compound, system, method, remark, result
amorphous-phase Ga2O3, "O atom (bonded to 3 Ga; 2.67 Å from the defect) at an O vacancy holding one H (charge +1; as H on metal; the missing O was bonded to 3 Ga; nearest metals Ga at 1.8 Å, Ga at 2.2 Å, Ga at 2.3 Å, Ga at 3.1 Å and Ga at 3.6 Å)", LAK on r2SCAN geometries, such values missed their lab check; a learned potential made the glass, quadrupole coupling C_Q of ¹⁷O 5.39 MHz
non-crystalline In–Ga–Zn oxide with [In]:[Ga]:[Zn] = 10:1:1, "O atom (bonded to 4 In at 2.15 to 2.33 Å), defect-free quenched configuration #6", r2SCAN with semicore states, such values missed their lab check; a learned potential made the glass, quadrupole coupling C_Q of ¹⁷O -1.57 MHz
amorphous ternary oxide containing indium and zinc in a mole ratio of 1 to 2, "O atom (bonded to 2 In and 2 Zn; 3.35 Å from the defect) at an O vacancy (charge 0; the missing O was bonded to 2 In and 2 Zn; nearest metals In at 1.5 Å, Zn at 1.9 Å, Zn at 2.4 Å, In at 2.5 Å and Zn at 2.9 Å)", HSE06 on r2SCAN geometries, such values missed their lab check; a learned potential made the glass; includes a lasting rearrangement of the glass, quadrupole coupling C_Q of ¹⁷O -1.77 MHz
non-crystalline In–Ga–Zn oxide with [In]:[Ga]:[Zn] = 4:1:1, "O atom (bonded to 2 In and 2 Ga; 2.45 Å from the defect) at an O vacancy with one H 4.1 Å away (charge -1; as H on metal; the missing O was bonded to 3 In and 1 Ga; the metals nearest to the vacant site are In at 1.6 Å, In at 1.7 Å, In at 2.5 Å, In at 3.3 Å and In at 3.4 Å)", LAK on r2SCAN geometries, "such values missed their lab check; a learned potential made the glass; it may ionize in a larger cell; metals trap two of the electrons, and in HSE06 such forms are almost never as stable as charge +1", quadrupole coupling C_Q of ¹⁷O -2.09 MHz
non-crystalline In–Ga–Zn oxide with [In]:[Ga]:[Zn] = 3:1:1, "O atom (bonded to 2 In and 1 Ga; to 2 In and 2 Ga without the defect; 3.26 Å from the defect) at an O vacancy (charge 0; the missing O was bonded to 2 In and 2 Zn; nearest metals In at 1.6 Å, In at 1.8 Å, Zn at 2.3 Å, Zn at 2.5 Å and Zn at 3.2 Å)", HSE06 on r2SCAN geometries, such values missed their lab check; a learned potential made the glass; includes a lasting rearrangement of the glass, quadrupole coupling C_Q of ¹⁷O 3.15 MHz
amorphous ternary oxide containing indium and gallium in a mole ratio of 2 to 1, "O atom (bonded to 3 In and 1 Ga at 1.92 to 2.30 Å), defect-free quenched configuration #7", LAK on r2SCAN geometries, such values missed their lab check; a learned potential made the glass, quadrupole coupling C_Q of ¹⁷O 3.08 MHz
non-crystalline In–Ga–Zn oxide with [In]:[Ga]:[Zn] = 2:1:2, "O atom (bonded to 3 In and 1 Ga at 2.00 to 2.37 Å), defect-free quenched configuration #7", r2SCAN with semicore states, such values missed their lab check; a learned potential made the glass, quadrupole coupling C_Q of ¹⁷O 4.15 MHz
amorphous ternary oxide containing gallium and zinc in a mole ratio of 1 to 2, "O atom (bonded to 1 Ga and 3 Zn at 1.84 to 2.14 Å), defect-free quenched configuration #7", r2SCAN with semicore states, "such values missed their lab check; a learned potential made the glass; the sign means little, as η is near 1", quadrupole coupling C_Q of ¹⁷O 3.81 MHz
amorphous In-Ga-Zn oxide (In:Ga:Zn = 2:1:1), "O atom (neighbours In at 2.00 Å (which has 4 O), In at 2.08 Å (6 O), In at 2.14 Å (4 O); 3.24 Å from the defect) at an O vacancy holding one H (charge -1; as H on metal; the missing O was bonded to 3 In and 1 Zn; nearest metals Zn at 1.7 Å, In at 1.9 Å, In at 2.0 Å, In at 2.4 Å and Ga at 3.7 Å)", HSE06 on r2SCAN geometries, "such values missed their lab check; a learned potential made the glass; it may ionize in a larger cell; metals trap two of the electrons, and in HSE06 such forms are almost never as stable as charge +1; the sign means little, as η is near 1", quadrupole coupling C_Q of ¹⁷O -5.79 MHz; field-gradient asymmetry η 0.92
amorphous ternary oxide containing gallium and zinc in a mole ratio of 1 to 1, "O atom (bonded to 1 Ga and 3 Zn; 2.65 Å from the defect) at an O vacancy holding one H (charge -1; as H on metal; the missing O was bonded to 2 Ga and 1 Zn; nearest metals Ga at 1.4 Å, Ga at 2.0 Å, Zn at 2.0 Å, Ga at 3.3 Å and Ga at 3.5 Å)", HSE06 on r2SCAN geometries, such values missed their lab check; a learned potential made the glass; metals trap two of the electrons; includes a lasting rearrangement of the glass, quadrupole coupling C_Q of ¹⁷O 2.28 MHz
amorphous ternary oxide containing indium and zinc in a mole ratio of 5 to 1, "O atom (bonded to 4 In; 3.07 Å from the defect) at interstitial H (charge -1; as H on metal; nearest metals In at 1.9 Å, In at 2.0 Å, Zn at 2.7 Å, In at 3.2 Å and In at 3.4 Å)", HSE06 on r2SCAN geometries, "such values missed their lab check; a learned potential made the glass; usually not the lowest form at this charge; the sign means little, as η is near 1", quadrupole coupling C_Q of ¹⁷O -2.04 MHz
amorphous ternary oxide containing indium and gallium in a mole ratio of 1 to 5, "O atom (bonded to 3 Ga; 3.78 Å from the defect) at interstitial H (charge -1; as a hydroxyl; nearest metals Ga at 2.4 Å, Ga at 2.5 Å, Ga at 2.5 Å, Ga at 2.7 Å and Ga at 2.8 Å)", DFT (r2SCAN), "such values missed their lab check; a learned potential made the glass; metals trap two of the electrons, and in HSE06 such forms are almost never as stable as charge +1", quadrupole coupling C_Q of ¹⁷O 6.07 MHz; field-gradient asymmetry η 0.30